| compound | space group | case | method | remark | substitutional energy [eV] |
|---|---|---|---|---|---|
| MoAl₅ | P6₃22 | Ru on the Al site (site 2 of 3), 1 of 40 replaced | DFT (r2SCAN) | - | 0.24 |
| Pd₃In | Pm-3m | Re on the Pd site, 1 of 24 replaced | SOGGA | doubtful: it includes the strain energy of another functional's geometry | 2.06 |
| PtPd9Sn2 | P4/mmm | Pb substituting for Sn, 1 in 8 | DFT-PBEsol | - | 1.07 |
| Sr₃HfV₂O₉ | P-3m1 | Cr on the vanadium site, 1 of 4 replaced | BLYP | doubtful: it includes the strain energy of another functional's geometry | 1.38 |
| In₅Al | Fmmm | Ga on the Al site, 1 of 4 replaced | DFT-PBEsol | - | -0.21 |
| Ga7P3As4 | R3 | Se substituting for As (site 2 of 2), 1 in 8 | MACE-MPA-0 (machine-learned potential) | - | -0.17 |
| alpha-titanium aluminum carbide 312 | - | Pb on the Ti site (6-fold site), 1 of 24 replaced | DFT-PBEsol | - | 8.67 |
| CdSnZnO3 | P21/m | Ga substituting for Zn, 1 in 4 | r2SCAN+rVV10 | - | -0.23 |
| ZrPd6Bi | P4/mmm | Pb substituting for Bi, 1 in 4 | hybrid DFT (HSE06) | - | -0.42 |
| Sc₂PdAu | P4/mmm | Hf on the Sc site, 1 of 16 replaced | DFT (r2SCAN) | - | 0.73 |
| famatinite-type Cu₃SbSe₄ | - | vanadium on the Sb site, 1 of 4 replaced | hybrid DFT (HSE06) | - | -1.17 |
| Sr₂Pd₄ZnP₃ | C222 | Au on the Pd site (site 1 of 3), 1 of 12 replaced | PET-OMAD-S (machine-learned potential) | - | 0.68 |
| FePt₃ | P4/mmm | Ag on the Pt site (site 1 of 2), 1 of 24 replaced | hybrid DFT (HSE06) | doubtful: it includes the strain energy of another functional's geometry | 0.94 |
| Ge₉Si₅ | Imm2 | Al on the Ge site (site 1 of 9), 1 of 18 replaced | DFT-PBEsol | - | 0.61 |
| LaPdZnGe2 | I-4m2 | In substituting for Zn, 1 in 5 | PET-OMat-S (machine-learned potential) | - | 0.59 |
| ZrIr5P | P4/mmm | Hf substituting for Zr, 1 in 4 | DFT (r2SCAN) | - | -0.17 |
| langasite-type Ca₃Al₃Si₂NbO₁₄ | - | Pb on the Al site, 1 of 6 replaced | DFT (r2SCAN) | - | 7.38 |
| Sc₂GeSe₄ | I4₁/amd | Pb on the Ge site, 1 of 4 replaced | DFT (r2SCAN) | - | -0.81 |
| B2 ruthenium aluminide | Pm-3m | Cu on the Al site, 1 of 16 replaced | PET-OMat-S (machine-learned potential) | - | 2.10 |
| Sc₃GeTe₂ | C2/c | Sb on the Ge site, 1 of 6 replaced | DFT (r2SCAN) | - | -0.20 |
| In₃Ga₄PAs₆ | Cm | Zn on the Ga site (site 3 of 4), 1 of 12 replaced | DFT-PBEsol | - | 0.62 |
| K2NiF4-type barium orthostannate | - | Sr on the Ba site, 1 of 10 replaced | rev-vdW-DF2 | doubtful: it includes the strain energy of another functional's geometry | 0.07 |
| Ba₂CuZnO₄ | P4/mmm | Ga on the Zn site, 1 of 4 replaced | optPBE-vdW | doubtful: it includes the strain energy of another functional's geometry | 0.49 |
| Sc₄InN₃ | P6₃/mmc | vanadium on the Sc site (3-fold site), 1 of 24 replaced | PET-MAD-S 1.6 (machine-learned potential) | - | 1.92 |